Calculations on an In atom (bonded to 5 O; 3.60 Å from the defect) at an O vacancy holding two H (charge 0; as two H on metals; the missing O was bonded to 3 In and 1 Zn; nearest metals In at 2.0 Å, In at 2.1 Å, In at 2.4 Å, Zn at 2.7 Å and In at 3.3 Å) in a-In-Zn-O (cation ratio In:Zn = 2:1) with r2SCAN (remark: not checked against measurements; a learned potential made the glass; with the core hole its sign may differ) yield an In 1s BE shift (initial state only) vs. mean In BE of the defect-free film of -0.11 eV and an initial-state In 1s core-level shift (CLS) from the same atom's binding energy in the pristine structure of 0.04 eV.